DFT results

thermal ALD of Ni2Si on Ni-terminated δ-Ni2Si(100) (axes b < a < c) from Ni(dmap)2, then SiH3N(CH3)2, doses: 10 Pa for 2 s then 100 Pa for 10 s, with 5 s purges, dmap: 1-dimethylamino-2-propoxide | a mean-field microkinetic model on rev-vdW-DF2 (worse than guessing on published processes) (remark: this model missed its lab check; growth from the precursor alone may be false; the model has no sink for the precursor's carbon, so any that stays limits growth; saturation is unsure, as dense layers rebuild the surface; no growth of Ni2Si, with solid C favoured; that may be false, as this functional puts deposition too far uphill) | net per-cycle Ni growth at 400 °C: 0.12 atoms/nm² | net per-cycle Si growth at 400 °C: 0.24 atoms/nm²